Calculated properties

Formula & Symmetry & System & Theory & Remark & Result \\
\hline
Sc$_2$InN$_3$ & P$\bar{3}$m1, no. 164 & (10$\bar{1}$0) slab, 8.4 Å thick layer & HSE06+D3(BJ)-ATM & - & conduction band minimum below the vacuum level 3.23 eV \\
ordered Si$_{1.5}$Ge$_{0.5}$C & C222$_1$, no. 20 & - & PET-OMat-S (machine-learned potential) & - & minimum optical phonon frequency ω$_{min}$ at the Γ point (imaginary modes negative) 147.9 cm-1 \\
ordered SnS$_{0.5}$Se$_{0.5}$ & R$\bar{3}$m, no. 166 & (11$\bar{2}$0) slab, 6.2 Å thick layer & optB86b-vdW & - & vacuum work function 4.24 eV \\
ordered In$_{0.5}$Ga$_{0.5}$P$_{0.5}$As$_{0.5}$ & R3m, no. 160 & (11$\bar{2}$0) slab, 4.1 Å thick layer & DFT-HSE06 & - & VBM depth below vacuum 5.80 eV \\
SrHfCO & R3m, no. 160 & N-for-O substitution, 1 out of 7 & DFT-PBE & doubtful: the moment doesn't fit the electron count, so bands are partly filled on this k-mesh & net magnetic moment of the simulation cell (spin only) 0.711 Bohr magnetons; maximum local spin moment 0.056 Bohr magnetons \\
Ga2Al2As3P & Fmm2 & - & DFT-PBE & - & G$_{VRH}$ 42.30 GPa; Hill Young's modulus E$_H$ 105.0 GPa; mixing energy relative to GaAlAs$_2$ and GaAlP$_2$ in the P$\bar{4}$m2 structure 3.936 meV per atom; Poisson's ratio (Hill) 0.242; empirically estimated Vickers hardness 6.387 GPa; longitudinal sound speed in the polycrystalline material 5.522 km s⁻¹ \\
InBP2 & P3m1 & (11-20) surface, 5.5 Å film & DFT-PBE & - & surface energy σ 0.20 J m⁻² \\
WAs$_2$ & C2/m, no. 12 & - & DFT-PBEsol & - & formation energy -0.12 eV/atom \\